| Compound | Case | Theory | Remark | Result |
|---|---|---|---|---|
| hydrolytic cleavage of the germanium–silicon bond of the SiGe model compound GeH(SiH3)(OH)-SiH3 by H2O in an aqueous medium | in neat water with 3 additional explicit waters, direct route without adduct formation | r2SCAN-D4/SMD//B3LYP-D4 | this method missed its lab check; ωB97M-V's barriers for Ge and SiGe are far above those from measured etch rates | Gibbs energy barrier at 25 °C (largest rise from the reactants or any minimum reached first) 159.8 kJ/mol; log10 of the Eyring rate per bond in s⁻¹ (25 °C, in pure water) -15.2 |
| the aqueous cleavage of the Si-Br bond of SiH(SiH3)2-Br (a cluster model of silicon after a halogen's etch) by water (helped by HF) | 3 further explicit waters, etchant at 1 mol/L, associative path | LC-ωPBE-D3(BJ)/SMD//B3LYP-D4 | this method missed its lab check; rough, as its top isn't a saddle | Gibbs energy barrier at 25 °C (largest rise from the reactants or any minimum reached first) 32.9 kJ/mol; log10 of the Eyring rate per bond in s⁻¹ (25 °C, 1 mol/L of etchant) 7.0 |
| the aqueous cleavage of the Ga-O bond of Ga(OH)F(H2O)-OGa(OH)2(H2O) (a cluster model of Ga2O3) by HF2⁻ | 3 further explicit waters, etchant at 1 mol/L, a path on which the metal first binds the new group | ωB97M-V/SMD//B3LYP-D4 | this method missed its lab check; the metal has fewer neighbors than in many solids, so may react far more easily than its film; the metal may hold too few waters; ωB97M-V's barriers on metals are below measured ones; forms with a further bridge, which can be much lower, were left out | Gibbs energy barrier at 25 °C (largest rise from the reactants or any minimum reached first) 37.8 kJ/mol; log10 of the Eyring rate per bond in s⁻¹ (25 °C, 1 mol/L of etchant) 6.2 |
| the aqueous cleavage of the Si-N bond of Si(NHSiH3)(NH2)2-NH2 (a cluster model of silicon nitride) by HF | 3 further explicit waters, etchant at 1 mol/L, associative path | ωB97M-V/C-PCM//B3LYP-D4 | this method missed its lab check; ωB97M-V's Si-N barriers are far below those from measured etch rates | Gibbs energy barrier at 25 °C (largest rise from the reactants or any minimum reached first) 21.6 kJ/mol; log10 of the Eyring rate per bond in s⁻¹ (25 °C, 1 mol/L of etchant) 9.0 |
| aqueous GeH(GeH3)F–H + F⁻ reaction (Ge–H scission, cluster model of germanium) | 3 extra explicit H2O, [etchant] = 1 M, associative pathway | r2SCAN-D4/SMD//B3LYP-D4 | this method missed its lab check; a lower path may exist; ωB97M-V's barriers for Ge and SiGe are far above those from measured etch rates | Gibbs energy barrier at 25 °C (largest rise from the reactants or any minimum reached first) 139.7 kJ/mol; log10 of the Eyring rate per bond in s⁻¹ (25 °C, 1 mol/L of etchant) -11.7 |
| the aqueous cleavage of the In-O bond of In(OH)F(H2O)-OIn(OH)2(H2O) (a cluster model of In2O3) by HF | 3 further explicit waters, etchant at 1 mol/L, a path on which the metal first binds the new group | r2SCAN-D4/SMD//B3LYP-D4 | this method missed its lab check; the metal has fewer neighbors than in many solids, so may react far more easily than its film; the metal may hold too few waters; ωB97M-V's barriers on metals are below measured ones; forms with a further bridge, which can be much lower, were left out | Gibbs energy barrier at 25 °C (largest rise from the reactants or any minimum reached first) 40.7 kJ/mol; log10 of the Eyring rate per bond in s⁻¹ (25 °C, 1 mol/L of etchant) 5.7 |
| the aqueous cleavage of the Si-O bond of SiF2-O in the ring SiF2O(SiH2O)4 (a cluster model of SiO2) by H3PO4 | 3 further explicit waters, etchant at 1 mol/L, associative path | LC-ωPBE-D3(BJ)/SMD//B3LYP-D4 | this method missed its lab check | Gibbs energy barrier at 25 °C (largest rise from the reactants or any minimum reached first) 47.5 kJ/mol; log10 of the Eyring rate per bond in s⁻¹ (25 °C, 1 mol/L of etchant) 4.5 |
| aqueous GeH2(SiH3)-OH + F⁻ reaction (Ge–O cleavage, SiGe cluster model) | 3 extra explicit H2O, [etchant] = 1 M, associative pathway | PBE0-D3(BJ)/SMD//B3LYP-D4 | this method missed its lab check; rough, as its top isn't a saddle | Gibbs energy barrier at 25 °C (largest rise from the reactants or any minimum reached first) 82.3 kJ/mol; log10 of the Eyring rate per bond in s⁻¹ (25 °C, 1 mol/L of etchant) -1.6 |
| the aqueous cleavage of the Si-O bond of Si(OH)2F-OSiH3 (a cluster model of SiO2) by water (helped by H2SO4) | 3 further explicit waters, etchant at 1 mol/L, its parts already together, an alternative to the lowest path found, associative path | PBE0-D3(BJ)/SMD//B3LYP-D4 | this method missed its lab check | Gibbs energy barrier at 25 °C (largest rise from the reactants or any minimum reached first) 66.5 kJ/mol |
| HF2⁻-mediated In–O bond scission in the In2O3 model cluster In(OH)2(H2O)-OIn(OH)2(H2O) in water | 3 additional explicit water molecules, 1 M etchant, pathway in which the metal first binds the incoming group | r2SCAN-D4/SMD//B3LYP-D4 | this method missed its lab check; the metal has fewer neighbors than in many solids, so may react far more easily than its film; the metal may hold too few waters; ωB97M-V's barriers on metals are below measured ones; forms with a further bridge, which can be much lower, were left out | Gibbs energy barrier at 25 °C (largest rise from the reactants or any minimum reached first) 34.4 kJ/mol; log10 of the Eyring rate per bond in s⁻¹ (25 °C, 1 mol/L of etchant) 6.8 |
| the aqueous cleavage of the Si-O bond of Si(CH3)3-OSiH3 (a cluster model of a low-k organosilicate) by H2F3⁻ | 3 further explicit waters, etchant at 1 mol/L, an alternative to the lowest path found, associative path | ωB97M-V/SMD//B3LYP-D4 | this method missed its lab check | Gibbs energy barrier at 25 °C (largest rise from the reactants or any minimum reached first) 77.4 kJ/mol |
| reaction of SiH3-OH with the HF2⁻ ion in water that breaks the Si-O bond | with 3 extra explicit water molecules and 1 M etchant, via an associative route other than the lowest route identified | LC-ωPBE-D3(BJ)/SMD//B3LYP-D4 | this method missed its lab check; rough, as a constrained structure stands in for a saddle | Gibbs energy barrier at 25 °C (largest rise from the reactants or any minimum reached first) 68.7 kJ/mol |
| water-induced Ge–H bond scission in the GeH(GeH3)(OH)–H cluster model of Ge in aqueous media | in neat water with 3 additional explicit waters, direct route without adduct formation | ωB97M-V/SMD//B3LYP-D4 | this method missed its lab check; ωB97M-V's barriers for Ge and SiGe are far above those from measured etch rates | Gibbs energy barrier at 25 °C (largest rise from the reactants or any minimum reached first) 163.2 kJ/mol; log10 of the Eyring rate per bond in s⁻¹ (25 °C, in pure water) -15.8 |
| Si–N bond scission by HF in water for the SiH2(NH2)–NHSiH3 cluster model of H-rich SiN_x or polysilazane | explicit solvation by 3 further H2O, 1 mol/L etchant, second pathway other than the lowest identified, proceeding associatively | PBE0-D3(BJ)/SMD//B3LYP-D4 | this method missed its lab check; ωB97M-V's Si-N barriers are far below those from measured etch rates | Gibbs energy barrier at 25 °C (largest rise from the reactants or any minimum reached first) 74.4 kJ/mol |
| aqueous oxidation of the Si-Si bond of SiH-Si under the dimer of a nine-atom cage cut from Si(100) and capped with H (a cluster model of silicon) by peracetic acid | 3 additional explicit water molecules, 1 M etchant, single-step oxidation | r2SCAN-D4/SMD//B3LYP-D4 | this method missed its lab check | Gibbs energy barrier at 25 °C (largest rise from the reactants or any minimum reached first) 71.7 kJ/mol; log10 of the Eyring rate per bond in s⁻¹ (25 °C, 1 mol/L of etchant) 0.2 |
| the aqueous oxidation of the Ge-Ge bond of GeH3-GeH3 (a cluster model of germanium) by HO2⁻ | 3 further explicit waters, etchant at 1 mol/L, one-step oxidation | ωB97M-V/C-PCM//B3LYP-D4 | this method missed its lab check; probably too high, as this functional overestimates saddles with a long O-O bond; ωB97M-V's barriers for Ge and SiGe are far above those from measured etch rates | Gibbs energy barrier at 25 °C (largest rise from the reactants or any minimum reached first) 114.0 kJ/mol; log10 of the Eyring rate per bond in s⁻¹ (25 °C, 1 mol/L of etchant) -7.2 |
| the aqueous oxidation of the Si-H bond of Si(OSiH3)3-H (a cluster model of silicon's native oxide) by H2O2 with H3O⁺ | 3 further explicit waters, etchant at 1 mol/L, its parts already together, a second alternative to the lowest path found, multistep oxidation | LC-ωPBE-D3(BJ)/SMD//B3LYP-D4 | this method missed its lab check | Gibbs energy barrier at 25 °C (largest rise from the reactants or any minimum reached first) 155.3 kJ/mol |
| the aqueous cleavage of the Si-O bond of Si(CH3)(OH)2-OH (a cluster model of a low-k organosilicate) by F⁻ | 3 further explicit waters, etchant at 1 mol/L, associative path | LC-ωPBE-D3(BJ)/SMD//B3LYP-D4 | this method missed its lab check | Gibbs energy barrier at 25 °C (largest rise from the reactants or any minimum reached first) 94.0 kJ/mol; log10 of the Eyring rate per bond in s⁻¹ (25 °C, 1 mol/L of etchant) -3.7 |
| the aqueous cleavage of the Ti-O bond of Ti(OH)3-OSi(OH)3 (a cluster model of a silicate of Ti) by HF2⁻ | 3 further explicit waters, etchant at 1 mol/L, an alternative to the lowest path found, a path on which the metal first binds the new group | ωB97M-V/C-PCM//B3LYP-D4 | this method missed its lab check; the metal has fewer neighbors than in many solids, so may react far more easily than its film; the metal may hold too few waters; ωB97M-V's barriers on metals are below measured ones; forms with a further bridge, which can be much lower, were left out | Gibbs energy barrier at 25 °C (largest rise from the reactants or any minimum reached first) 68.1 kJ/mol |
| H3O⁺-promoted hydrolysis of the Si–Br bond of SiH3-Br in aqueous acid | 3 extra explicit H2O, [etchant] = 1 M, associative pathway | ωB97M-V/SMD//B3LYP-D4 | this method missed its lab check; rough, as its top isn't a saddle; probably too high, as the hydronium must stay beside the bond | Gibbs energy barrier at 25 °C (largest rise from the reactants or any minimum reached first) 54.4 kJ/mol; log10 of the Eyring rate per bond in s⁻¹ (25 °C, 1 mol/L of etchant) 3.3; log10 of the second-order Eyring rate constant per bond in L mol⁻¹ s⁻¹ (25 °C, dilute limit) 3.3 |
| aqueous Sc-O scission with H3PO4 as the etching species (Sc(OH)2(H2O)-OSc(OH)2(H2O) cluster for Sc2O3) | 3 additional explicit water molecules, 1 M etchant, pathway in which the metal first binds the incoming group | LC-ωPBE-D3(BJ)/SMD//B3LYP-D4 | this method missed its lab check; the metal has fewer neighbors than in many solids, so may react far more easily than its film; the metal may hold too few waters; ωB97M-V's barriers on metals are below measured ones; forms with a further bridge, which can be much lower, were left out | Gibbs energy barrier at 25 °C (largest rise from the reactants or any minimum reached first) 53.4 kJ/mol; log10 of the Eyring rate per bond in s⁻¹ (25 °C, 1 mol/L of etchant) 3.4 |
| the aqueous cleavage of the In-O bond of In(OH)2(H2O)-OZn(OH)(H2O)2 (a cluster model of an oxide of In, Ga, Zn or Sn, such as IGZO or ITO) by HF | 3 further explicit waters, etchant at 1 mol/L, a path on which the metal first binds the new group | r2SCAN-D4/SMD//B3LYP-D4 | this method missed its lab check; the metal has fewer neighbors than in many solids, so may react far more easily than its film; the metal may hold too few waters; ωB97M-V's barriers on metals are below measured ones; forms with a further bridge, which can be much lower, were left out | Gibbs energy barrier at 25 °C (largest rise from the reactants or any minimum reached first) 44.7 kJ/mol; log10 of the Eyring rate per bond in s⁻¹ (25 °C, 1 mol/L of etchant) 5.0 |
| Ge–Ge bond scission in GeH2(GeH3)-GeH3 (Ge cluster model) by aqueous HF2⁻ in the presence of NH4⁺ | direct mechanism with no adduct intermediate, 3 additional explicit waters, preformed etchant complex at 1 mol/L | ωB97M-V/C-PCM//B3LYP-D4 | this method missed its lab check; ωB97M-V's barriers for Ge and SiGe are far above those from measured etch rates | Gibbs energy barrier at 25 °C (largest rise from the reactants or any minimum reached first) 164.6 kJ/mol; log10 of the Eyring rate per bond in s⁻¹ (25 °C, 1 mol/L of preassociated etchant) -16.0 |
| Si–Si oxidation reaction between the HO2⁻ anion and the Si(SiH3)2(OH)–SiH3 molecular cluster model of silicon in water | 1 further explicit water, etchant at 1 mol/L, an alternative to the lowest path found, multistep oxidation | DLPNO-CCSD(T)/CBS//B3LYP-D4 plus ωB97M-V/SMD solvation | this method missed its lab check; the vibrations don't confirm a saddle; with so few waters the separated reactants lie too high, so the etchant seems too reactive | Gibbs energy barrier at 25 °C (largest rise from the reactants or any minimum reached first) 43.9 kJ/mol |